Q: What does DFT (LDA) give for Cd3Zn2SeTe2S2 (space group Pm, #6) (remark: doubtful: it includes the strain energy of another functional's geometry)?
A: The alloy formation enthalpy from the R3m parent compounds Cd3Zn2SeTe4 and Cd3Zn2SeS4 is 29.22 meV atom⁻¹.